DFT results

S vacancy near the a-HfO2/monolayer-WS2 interface, interface 1, 1.5 Å into the single-layer WS2, bonded to 3 W by r2SCAN+rVV10 (remark: one site in one model; shallow levels aren't counted) -> stable charge with the Fermi level at the VBM of monolayer WS2 0.00 e, stable charge with the Fermi level at the CBM of monolayer WS2 -1 e